DFT results

r²SCAN+rVV10 gives the band of the bend of OH bonded to Si (mixed with the Si-O stretch of OH bonded to Si; motion of the slab's own bonds; 5 modes per cell) at the reacting site after the step O-HfCl3* + Me2NNH2 → O-HfCl2(NHNMe2)* + HCl (earlier: HfCl4 binds at O-H and loses Cl as HCl) on α-cristobalite SiO2(101) with 4.9 single silanols per nm² (1.6 nm² cell) (remark: such values missed their lab check in r2SCAN+rVV10; the product may have lower forms) a harmonic wavenumber of the band's lowest mode of 835 cm-1, a harmonic wavenumber of the band's highest mode of 900 cm-1, a harmonic wavenumber (as seen by a field normal to the surface) of 895 cm-1 and a harmonic wavenumber (as seen by a field parallel to the surface) of 848 cm-1.

r²SCAN+rVV10 predicts that the band of the rock of SiH3 bonded to Ge (mixed with the rock of SiH3 bonded to Si; 2 modes per cell) at the reacting site after the step Si2H6(g) → SiH3* + SiH3* (at two bonded surface atoms (bare Si and bare Ge)) on otherwise H-covered Si(110) (1.3 nm² cell) (remark: the product may have lower forms) has a harmonic wavenumber of the band's lowest mode of 507 cm-1 and a harmonic wavenumber of the band's highest mode of 520 cm-1.

r²SCAN+rVV10 gives the band of the antisymmetric C-H stretch of CH3 bonded to C (mixed with the antisymmetric C-H stretch of CH2 bonded to C and Zn; the lower in wavenumber of 2 such; 3 modes per cell) at the reacting site after the step ZnEt2 → ZnEt* + Et* on Ru(0001) with a (2×2) O adlayer at quarter-monolayer coverage in hcp hollows (1.0 nm² cell) (remark: such values missed their lab check in r2SCAN+rVV10; the product may have lower forms) a harmonic wavenumber of the band's lowest mode of 3048 cm-1 and a harmonic wavenumber of the band's highest mode of 3074 cm-1.